Task: estimate the r2SCAN+rVV10 result for the band of the O-H stretch of OH bonded to Si (one mode per cell) at the reacting site after the step O-H* + O-Hf(NEtMe)3* → (O)2Hf(NEtMe)2* + HNEtMe (earlier: Hf(NEtMe)4 binds at O-H and loses NEtMe as HNEtMe) on amorphous SiO₂ with 4.1 OH/nm² (simulation cell of 1.5 nm²) (remark: such values missed their lab check in r2SCAN+rVV10; one small patch, and a learned potential made the glass; the product may have lower forms).
Answer: harmonic vibrational wavenumber ν̃ 3761 cm-1, anharmonic frequency (Morse estimate) 3571 cm-1 and harmonic band position after H → D exchange 2738 cm-1

Q: What does PBEsol (partly with r2SCAN force constants) + T-matrix and Boltzmann transport give for a substitutional F atom in diamond cubic Si (Fd3̄m) (BTE-RTA, T = 300 K, off-centre F with q = +1, n_def = 1 × 10^20 cm^-3, phonon–electron scattering omitted) (remark: the same calculation in r2SCAN missed its lab check on dopants that give free carriers; from a small supercell, whose images affect the defect strongly; rough, as an atom is too loosely held to be harmonic)?
A: The cut-off frequency below which phonon modes account for 50% of the lattice heat conduction is 1.8 THz and the phonon mean free path Λ corresponding to a normalized cumulative thermal conductivity of 50% is 60 nm.

Q: What does HSE06 ΔSCF on r2SCAN geometries give for an In atom (with a share of the trapped electrons; neighbours O at 2.10, 2.16 and 2.29 Å; nearest metal Ga at 2.80 Å; 1.72 Å from the defect) at an O vacancy holding one H (charge -1; as H on metal; the missing O was bonded to 1 In, 1 Ga and 1 Zn; nearest metals In at 1.7 Å, Ga at 1.8 Å, Zn at 2.1 Å, Zn at 2.8 Å and Ga at 3.1 Å) in amorphous phase of InGaZnO₄ (3 K/ps quench) (remark: not checked against measurements; a learned potential made the glass; metals trap two of the electrons, and in HSE06 such forms are almost never as stable as charge +1; without the cell's charged background, about 0.2 eV higher per unit of positive charge)?
A: The indium 3d core-level binding energy minus its mean value in the film without defects is -0.08 eV.

Task: estimate the r2SCAN ΔSCF on r2SCAN+rVV10 geometries result for an N atom (bonded to 2 H and C, and to Hf of the surface; donating an H bond to O) of intact adsorbed aniline on clean m-HfO₂(001) (adsorption density 0.95 nm⁻²) (remark: not checked against measurements; the surface is metastable, as it has a lower form).
Answer: shift in nitrogen 1s binding energy from that of nitrogen bonded to 2 H and C in gaseous aniline 0.49 eV, initial-state part of the N 1s shift (relative to N bonded to 2 H and C in gaseous aniline) 1.95 eV and final-state (screening) part of the N 1s shift (relative to N bonded to 2 H and C in gaseous aniline) -1.46 eV

Q: What does HSE06 on r2SCAN geometries give for the threading mixed (a+c) dislocation in ZnO (P63mc) (Burgers vector 1/3⟨11-23⟩, line along [0001], glide plane (1-100), core structure: 5/7 ring, dipole array with cores 18 Å apart) (remark: the same calculation in r2SCAN missed its lab check; the lowest core is split in two, so its energy depends on the cell; the structures' cores lie at unlike spacings)?
A: The relative core energy ΔE_core (vs the r2SCAN ground-state core) is 0.152 eV/Å.

Task: estimate the transition-state theory on HSE06-D3(BJ)//r2SCAN+rVV10 result for the reaction O-[C3H9Si]* + AlMe2(OiPr) → O-AlMe(OiPr)* + [C3H9Si]Me (AlMe2(OiPr) = isopropoxodimethylaluminium) at a full inhibitor layer of (dimethylamino)trimethylsilane (bound by SiMe3(NMe2) + H* → SiC3H9* + C2H7N; 2.7 per nm²) on amorphous Al₂O₃ with 7.2 OH/nm² (1.11 nm² supercell, gas pressure 10 Pa) (remark: not checked against measurements; one patch of a glass that a learned potential made; the slab has a lower form; with estimated vibrations).
Answer: log10 of the surface reaction rate constant relative to the adsorbed state, k in s⁻¹, T = 250 °C -1.5

Q: What does r2SCAN+rVV10 give for a C atom (bonded to 3 H and C) of intact adsorbed BuSH on bare Mo(110) (coverage 0.89 per nm²) (remark: at best metastable, as a reacted form is lower)?
A: The interatomic distance between bonded C and H atoms is 1.09 Å, the C–C bond length is 1.52 Å and the vertical distance above the highest heavy atom of the adsorbate-free surface is 4.3 Å.

Q: What does RPBE ΔSCF on r2SCAN+rVV10 geometries give for a C atom (bonded to 3 H and Al, and to Ru of the surface; C-Al 2.01 Å, C-surface Ru 2.54 Å; one of 2 alike) of intact adsorbed AlMe3 on clean Ru(0001) (adsorption density 0.99 nm⁻²) (remark: its lab check passed, but had no case like this; at best metastable, as a reacted form is lower)?
A: The C 1s binding energy (referenced to the Fermi level, calibrated to one measured line) is 283.49 eV.